DFT results

The (110) surface of C14H8AgN5 (No. 15) (terminated by Ag over N, H and N, from the bulk band edges) was studied in r2SCAN+rVV10, where its ionization energy equals 5.37 eV.
Within r²SCAN, rhombohedral K$_{2}$LiAlF$_{6}$ (01$\bar{1}$2) (R$\bar{3}$m, No. 166) (outermost layer K, subsurface F, from the bulk band edges) is found to have an ionization energy of 7.43 eV.